Q: What does DFT-PBE give for tetragonal FeCu$_2$PdN in P4/mmm (remark: doubtful: the cell and its end members may not have kept one structure)?
A: The E$_{mix}$ (ref. Cu$_3$PdN and Fe$_3$PdN, both Pm-3m) is 25.93 meV/atom.